r2SCAN+rVV10 gives a C10H12CdN4O4(101) slab [P-1] (H termination above H (out of CH), CN, C, C2ON2H3 (out of C2O2N2H4) and C, from the bulk band edges) an IP of 6.71 eV.
hybrid DFT (HSE06) gives a Hf1 S1 Se2(100) slab [P21/m] (Se termination above S, from the bulk band edges) an IP of 5.64 eV.
r2SCAN+rVV10 gives a Ba(OH)2·H2O(110) slab [Pmc21] (O (out of OH) termination above H (out of OH) and BaH, from the bulk band edges) an IP of 5.19 eV.
hybrid DFT (HSE06) gives the (110) surface of Rb2Ag(SCN)3 [P21/c] (ending in half a plane of Ag over Ag, from the bulk band edges) an IP of 6.02 eV.
hybrid DFT (HSE06) gives the (010) surface of LiTa3O8 [C2/c] (ending in 2 O over 2 O and Ta, from the bulk band edges) an IP of 8.91 eV.
hybrid DFT (HSE06) predicts that a huntite-type YSc3(BO3)4(10-11) slab (2 O termination above Sc, from the bulk band edges) has an IP of 8.10 eV.
hybrid DFT (HSE06) predicts that an Ag3 In1 O8 P2(112) slab [C2/m] (O termination above O, O and O, from the bulk band edges) has an IP of 6.88 eV.
r2SCAN+U predicts that a NaFe(SO4)F·2H2O(101) slab [P21/m] (2 H termination above 2 H, 2 O, O and NaS, from the bulk band edges) has an IP of 4.60 eV.
hybrid DFT (HSE06) gives the (01-11) surface of hexagonal Y2O2S [P-3m1] (ending in O over Y, from the bulk band edges) an IP of 6.02 eV.
hybrid DFT (HSE06) gives a Ca1 La2 O6 Zr1(10-14) slab [R-3] (2 O termination above LaO, from the bulk band edges) an IP of 6.40 eV.
hybrid DFT (HSE06) gives a potassium selenate tellurate(10-1) slab [C2/c] (K termination above H, from the bulk band edges) an IP of 7.36 eV.
r2SCAN+rVV10 gives a B1 lead(II) telluride(210) slab (PbTe termination above PbTe, from the bulk band edges) an IP of 4.76 eV. As measured, PbTe (Fm-3m) has an ionisation energy of 5 eV (sum of gap and electron affinity).
hybrid DFT (HSE06) predicts that the (010) surface of BiMnVO5 [P-1] (ending in O over V, from the bulk band edges) has an IP of 7.60 eV.
DFT (r2SCAN) gives a Ca2 O5 W1(001) slab [C2] (O termination above Ca, from the bulk band edges) an IP of 5.45 eV.
hybrid DFT (HSE06) predicts that a half-Heusler TiIrSb(100) slab (half a layer of Ir termination above TiSb, from the bulk band edges) has an IP of 4.72 eV.
r2SCAN+rVV10 gives the (112) surface of tetragonal Rb2TeI6 [P4/mnc] (ending in half a plane of I over half a plane of I and I, from the bulk band edges) an IP of 6.17 eV.
DFT (r2SCAN) predicts that a Ba4 O10 Sn3(100) slab [Cmce] (half a layer of O termination above 2 O and Ba4Sn3O4, from the bulk band edges) has an IP of 6.30 eV.
hybrid DFT (HSE06) predicts that a Ba6 Cl2 O12 Pt1 Ru2(0001) slab [P-3m1] (Cl termination above Ba, from the bulk band edges) has an IP of 5.36 eV.
DFT (r2SCAN) gives a B1 K1 N2 Na2(100) slab [I4/mmm] (B1 K1 N2 Na2 termination above B1 K1 N2 Na2, from the bulk band edges) an IP of 2.39 eV.
hybrid DFT (HSE06) gives the (001) surface of MgHg2CdSe4 [I-42m] (ending in half a plane of Hg over 2 Se, from the bulk band edges) an IP of 6.04 eV.
hybrid DFT (HSE06) predicts that the (001) surface of Sb8Se3S9 [P-1] (ending in Se over S, 2 Sb, 2 S and Se, from the bulk band edges) has an IP of 5.70 eV.
r2SCAN+U gives a KMnF4·H2O(101) slab [C2/c] (K termination above FH, from the bulk band edges) an IP of 6.10 eV.
DFT (r2SCAN) gives a Na1 O1 Rb1(001) slab [P4/nmm] (Rb termination above O, from the bulk band edges) (remark: The ionisation energy lies outside the usual range, so it may be wrong) an IP of 1.61 eV.
r2SCAN+rVV10 gives the (001) surface of BiRuO5 [P1] (ending in O over O and O, from the bulk band edges) an IP of 6.93 eV.
DFT (r2SCAN) predicts that the (10-10) surface of Ca3SeS2 [P-3m1] (ending in half a plane of CaSe over CaS, from the bulk band edges) has an IP of 5.01 eV.
hybrid DFT (HSE06) gives a (10-11)-oriented surface of potassium hexahydroxoplumbate(IV) [R-3] (H termination above O, from the bulk band edges) an IP of 6.85 eV.
hybrid DFT (HSE06) gives a clinopyroxene zinc metasilicate(100) slab [C2/c] (half a layer of Zn termination above 2 O, from the bulk band edges) an IP of 7.38 eV.
hybrid DFT (HSE06) gives the (10-1) surface of C16H15CdClN2O2S [P-1] (ending in H over H (out of CH2), S, C, half a plane of C, H, CH (out of CH2), CH and C, from the bulk band edges) an IP of 6.01 eV.
hybrid DFT (HSE06) predicts that a PZT 50/50(110) slab [P4mm] (half a layer of Pb2O2 termination above ZrTiO4, from the bulk band edges) has an IP of 6.21 eV.
hybrid DFT (HSE06) gives a Ca6 Mo1 O8(001) slab [I4/mmm] (Ca2MoO4 termination above O, from the bulk band edges) an IP of 3.11 eV.
hybrid DFT (HSE06) predicts that an Ag2 Ga2 S1 Se3(110) slab [C2] (Ag termination above Se, from the bulk band edges) has an IP of 5.94 eV.
DFT (r2SCAN) gives a calcium azide(011) slab [Fddd] (N termination above N, N and Ca, from the bulk band edges) an IP of 6.82 eV.